| crystal | space group | system | theory | density of states within about 0.2 eV of the Fermi level [states/eV per atom] | spin polarisation near the Fermi level [%] | largest spin moment on one atom [μB] |
|---|---|---|---|---|---|---|
| CoPt3Ni2 | C2/m | (100) surface, 6.5 Å film | r2SCAN+rVV10 | 0.927 | -56.27 | 2.188 |